First-principles data

## monoclinic HfO₂, Ti–N complex (Ti_{Hf}–N_{O}), lowest formation energy configuration for each q
DD-r2SCAN results
remark: not checked against measurements
lowest principal value of the elastic dipole (positive if it expands the crystal) (charge -1, Fermi level at the valence band top): -9.3 eV
middle principal value of the elastic dipole (positive if it expands the crystal) (charge -1, Fermi level at the valence band top): -2.7 eV
highest principal value of the elastic dipole (positive if it expands the crystal) (charge -1, Fermi level at the valence band top): -0.8 eV